Computed values

Pr5Bi4Te in I4/m was studied in r²SCAN, from the optical spectrum, where its intraband plasma frequency equals 3.05 eV.